Calculated properties

According to G0W0@ωB97X-D3(BJ)//ωB97X-D3(BJ), gaseous Se(OH)(OiPr) (name: hydroxo(isopropoxo)selenium) (remark: not checked against measurements) has an E$_B$ of occupied level 14 (numbered from the HOMO, degenerate levels grouped) of 21.9 eV, an E$_B$ of occupied level 15 (numbered from the HOMO, degenerate levels grouped) of 22.7 eV, an E$_B$ of occupied level 16 (numbered from the HOMO, degenerate levels grouped) of 25.0 eV, an E$_B$ of occupied level 17 (numbered from the HOMO, degenerate levels grouped) of 31.0 eV and an E$_B$ of occupied level 18 (numbered from the HOMO, degenerate levels grouped) of 31.8 eV.